We ran RPBE ΔSCF on r2SCAN+rVV10 geometries on a surface Ru atom (bonded to 6 Al and 4 Ru, and to 2 C and Ru of the adsorbate; 0.2 Å above the adsorbate-free surface's top heavy atom) beside reacted Ru(EtCp)2 (split into C14H17Ru (on Al and Ru) and H (on Ru)) on clean (110)-oriented RuAl surface (adsorbed at a surface density of 1.00 × 10¹⁴ per cm²) (remark: its lab check passed, but had no case like this; other products may be lower) and found that its Ru 3d5/2 core-level shift with respect to the substrate line is 0.46 eV.